DFT results

C dangling bond (backed by three Si, a C adatom over a second-layer C) with added H near the interface of SiO2 on the polar faces of 4H-SiC (model 2), 0.4 Å into the amorphous SiO2 from interface 1, the Si face (0001) of 4H-SiC against SiO2 | r2SCAN meta-GGA (remark: one site in one model; one charge is only metastable; a lower structure may be missing; the defect moves or rebonds away from this site; the same calculation in HSE06 missed its lab check) | thermodynamic transition level ε(+1/0) relative to the 4H-SiC valence band maximum -0.40 eV